reaction AlH(CH3)2* + CuI* → AlH(CH3)2I* + Cu* on Al/Cu-terminated θ-CuAl2(101) | RPBE//rev-vdW-DF2 (remark: this method puts whole depositions too far uphill; a bond is so stretched that an adsorbate may be little more than its pieces) | reaction energy E_rxn, non-interacting separate adsorbates -0.06 eV
otherwise unpassivated Si(001)-(2×1), reaction GeH3* → GeH2* + H* (decomposition of an adsorbed fragment; the group's H moves to a surface Si atom that is three or more bonds from its site) at the two atoms of one dimer (Si-GeH3 and Ge-H), lateral cell area of 2.36 nm² | RPBE//r2SCAN+rVV10 (remark: not checked against measurements; a bare dimer is flat rather than buckled in some state) | energy change of the reaction 0.53 eV | reaction energy for forming the product at the most favourable site found -0.85 eV
fluorinated bixbyite Y2O3(111) surface with 3.1 bridging F/nm², etch step *YF + HCl(g) → *YF-Cl + H (on 1 O), where Cl is shared with Y and Y (HCl splitting its H-Cl bond), at a site with one Y that starts bonded to O at 2.21, O at 2.27, O at 2.30, O at 2.32, O at 2.34 and F at 2.40 Å, 1.94 nm² cell | rev-vdW-DF2//r2SCAN+rVV10 (remark: not checked against measurements) | energy of the product state with respect to the non-interacting reactants -1.72 eV
H2O2* dissociation to 2 OH* on Ir(111) with 1.9 ethylcyclopentadienyl (EtCp) per nm², lateral cell area: 1.61 nm² | optB88-vdW//rev-vdW-DF2 (remark: not checked against measurements) | reaction energy E_rxn, non-interacting separate adsorbates -2.48 eV
otherwise unpassivated Ge(001)-(2×1), reaction H* + Br* → HBr(g) (recombinative desorption) at the two atoms of one dimer (Ge-H and Sn-Br), lateral cell area of 2.56 nm² | r2SCAN+rVV10 (remark: not checked against measurements; other bonds change too) | reaction energy to the separated products 2.00 eV
reaction Hf(N(CH3)2)4(NH3)* → Hf(N(CH3)2)4(NH2)* + H* on Hf/N-terminated HfN(100) | optB88-vdW//rev-vdW-DF2 (remark: this method puts whole depositions too far uphill) | reaction energy E_rxn, non-interacting separate adsorbates -2.00 eV
β-Si3N4(0001) with 6.0 NH2 and 6.0 NH per nm², etch step (*N)2TiF2 + HF(g) + H2O(g) → (*N)TiF3 + *NH + H2O(g) (HF breaking the Ti-N back bond, with H2O as the proton's relay; once the site has reacted with 1 HF; Ti in place of the reacting Si atom; the site also has a dative bond to *NH2), 1.50 nm² cell | ωB97M-V//r2SCAN+rVV10 (remark: not checked against measurements; other bonds change too) | lowest reaction energy found among the sites, separated reactants to separated products -1.62 eV
loss of one H atom from adsorbed CH3OH to the Ru(10-15) surface, leaving CH3O* and H*, at an oxygen precoverage of 8.9 atoms per nm², lateral cell area: 1.35 nm² | optB88-vdW//rev-vdW-DF2 (remark: not checked against measurements; the layer rearranges into a higher form than its reference, and a lower one may exist; the search may have missed a lower arrangement of the layer) | reaction energy E_rxn, non-interacting separate adsorbates 0.37 eV
dissociation of adsorbed HCHO into adsorbed HCO and H on CH2CHCH2-precovered Mo(110) (2.7 CH2CHCH2 per nm²), lateral cell area: 1.12 nm² | r2SCAN+rVV10//rev-vdW-DF2 (remark: not checked against measurements) | reaction energy E_rxn, non-interacting separate adsorbates -0.69 eV
the reaction Si2H6* → SiH3SiH2* + H* on Si-terminated CoSi2(111) precovered with 1.3 iPr-amd per nm², 1.49 nm² cell, iPr-amd: N,N'-diisopropylacetamidinate | optB88-vdW//rev-vdW-DF2 (remark: not checked against measurements) | reaction energy E_rxn, non-interacting separate adsorbates -0.69 eV
reaction Ni(EtCp)* → Ni* + (EtCp)* on Al-terminated NiAl(100) | optB88-vdW//rev-vdW-DF2 (remark: this method puts whole depositions too far uphill) | reaction energy E_rxn, non-interacting separate adsorbates -0.17 eV
the reaction H2O* → OH* + H* on Rh(111) precovered with 1.3 hfac per nm², 1.57 nm² cell, hfac: hexafluoroacetylacetonate | rev-vdW-DF2 (remark: not checked against measurements) | reaction energy E_rxn, non-interacting separate adsorbates 0.37 eV